First-principles data

Au1 Gd1 O1 S1 (space group #17); r2SCAN; nearest neighbours (Gd–O) 2.28 Å; nearest neighbours (Au–S) 2.29 Å
RbPdH3 (space group P63/mmc); r2SCAN; unscreened plasma energy of free electrons 3.41 eV; least unscreened plasma energy over polarisations 0.60 eV; lowest plasmon 3.50 eV; width of clear window above plasmon 1.61 eV; plasmonic quality −ε1/ε2 at 633 nm 0.43; sunlight absorbed by an opaque piece 62 %
Cr1 Sb2 Zr6 (space group #189); r2SCAN; log moment slope with log volume 2.16; hydrostatic bulk modulus 104 GPa
Ca1 O4 P1 Tl1 (space group #11); r2SCAN+rVV10; formation energy -2.56 eV per atom
Cr1 Hg1 I1 O6 (space group #149); r2SCAN; hole mass (in the ab plane) 4.7 m_e; hole mass (along c) 10 m_e
La1 Pt5 (space group #191); r2SCAN; nearest neighbours (Pt–Pt) 2.70 Å; nearest neighbours (La–Pt) 3.13 Å
La1 P1 Pt3 (space group #107); r2SCAN; volume 18.3 Å³ per atom
defect chalcopyrite HgIn2Te4; r2SCAN+rVV10; elastic constant (C16) 0.1 GPa